Y2ScNbO7 in Cm (-2.4% biaxial strain in the (010) plane) was studied in DFT-PBE, where its theoretical energy gap equals 4.15 eV.
TaNbO5 in Pmc21 (+3% biaxial strain in the (010) plane) was studied in HSE06@PBE, where its theoretical energy gap equals 4.48 eV.
Within DFT (r2SCAN), Y3In2Al2GaN8 in Cm, monoclinic (-2.4% uniaxial deformation along [100]) is found to have a theoretical energy gap of 1.77 eV.
Within hybrid DFT (HSE06), ordered GeZr0.5Ti0.5O3 in R3m, rhombohedral is found to have a theoretical energy gap of 3.59 eV.
Within PBE0, Ag2In2SeS3 in C2 is found to have a theoretical energy gap of 1.98 eV.
AlBN2 in P-4m2, tetragonal (under biaxial strain of +1% in the (110) plane) was studied in RPBE+D3, where its theoretical energy gap equals 3.13 eV.
Within DFT-PBE, VSi2C3 in P3m1 (on the lattice of MoSi2C3) is found to have a theoretical energy gap of 0.00 eV.
ScAlO3 in Cm, monoclinic was studied in DFT (r2SCAN), where its theoretical energy gap equals 4.62 eV.